Calculated properties

Calculations on Y2Ge2Bi (#127) with DFT (r2SCAN) yield a lattice constant a of 7.656 Å and a lattice constant c of 4.142 Å.

With DFT (PBEsol), we obtain for a neutral Mn vacancy in Mg2MnNi3 (#194) (supercell of 36 atoms) a density of states within about 0.4 eV of the Fermi level of 0.768 states/eV per atom, a spin polarisation near the Fermi level of 7.83 %, a net spin moment of the cell of 17.73 μB and a largest spin moment on one atom of 2.929 μB.

With r2SCAN+D3(BJ), we obtain for the (100) surface of Zn3SSeTe (Imm2) (8.1 Å film) a surface energy of 0.51 J/m².

With DFT (PBEsol), we obtain for neutral antisite S on the Br sublattice in a sheet of ZrS2Br2 (supercell of 30 atoms) a calculated widest gap near the Fermi level of 1.167 eV and a calculated gap between filled and empty levels of 0.255 eV.

Calculations on neutral H in an interstitial position in Sr14CaMg (#123) (supercell of 32 atoms) with DFT (r2SCAN) yield a density of states within about 0.4 eV of the Fermi level of 1.146 states/eV per atom.

Calculations on Sr4CaCdPNBi2 (P4mm) with hybrid DFT (HSE06) yield a formation energy of -0.85 eV per atom.

With PET-MAD-S 1.6 (machine-learned potential), we obtain for TiTa2Ge2 (#127) a volume of 16.2 Å³ per atom.

With DFT-LDA, we obtain for a neutral native Co interstitial in Sc6CoTe2 (#189) (vs. pure elements, 27 atoms/cell) (remark: doubtful: it includes the strain energy of another functional's geometry) a formation energy of -0.14 eV.